Calculated properties

## Hf<sub>4</sub>PbSnBa<sub>2</sub>O<sub>12</sub> [No. 25]
revPBE results
remark: doubtful: it includes the strain energy of another functional's geometry
enthalpy of mixing ΔH<sub>mix</sub> from the Amm2 end members BaPbHf<sub>2</sub>O<sub>6</sub> and BaSnHf<sub>2</sub>O<sub>6</sub>: -0.474 meV atom⁻¹